crystal; space group; case; method; remark; result
luzonite-type Ga₀.₇₅Al₀.₂₅As; -; Cr-for-Ga substitution, ordered phase of the alloy; DD-RSH-CAM; "a charge may not be stable; this method missed its lab check"; highest stable charge q 1 e
ordered Mg₀.₅Zn₀.₅O; Pmc2₁; Ga-for-Mg substitution, ordered phase of the alloy; HSE06; this method missed its lab check; "highest stable charge q 1 e; q_min (lowest stable charge state) 0.00 e"
ordered Mg₀.₅Zn₀.₅Se; P4̄m2; Ru-for-Zn substitution, ordered phase of the alloy; HSE06; -; "highest stable charge q 2 e; q_min (lowest stable charge state) -1 e"
ordered In₀.₂₅Al₀.₇₅As; P4̄3m; C-for-In substitution, ordered phase of the alloy; r2SCAN with HSE06 band edges; this method missed its lab check; "highest stable charge q 1 e; q_min (lowest stable charge state) -1 e"
Nb_Te in free-standing monolayer 2H-MoTe₂; -; -; dielectric-dependent range-separated hybrid r2SCAN; -; "highest accessible stable charge state q 1 e; q_min (stable charge states) -1 e"